First-principles data

Compound & System & Method & Remark & Average BEC of F along a [e] & Mean Born effective charge Z*$_{bb}$ of F [e] & Average c-axis Born charge of fluorine [e] \\
\hline
SrHfO$_3$ (perovskite, 8 f.u. cell, 1 Sc in place of Hf, 1 F in place of O) & lowest arrangement found, stress-free, space group P1, pseudocubic axes a ≤ b ≤ c & PBEsol on r2SCAN+rVV10 geometries & not checked against measurements & -1.28 & -2.34 & -1.20 \\
SrTiO$_3$ (perovskite, 4 f.u. cell, 1 Y in place of Ti, 1 F in place of O) & lowest arrangement found, stress-free, space group P1, pseudocubic axes a ≤ b ≤ c & PBEsol on r2SCAN+rVV10 geometries & not checked against measurements & -1.17 & -2.21 & -1.40 \\
SrTiO$_3$ (perovskite, 8 f.u. cell, 1 In in place of Ti, 1 F in place of O) & lowest arrangement found, stress-free, space group P1, pseudocubic axes a ≤ b ≤ c & PBEsol on r2SCAN+rVV10 geometries & not checked against measurements & -1.35 & -1.38 & -2.36 \\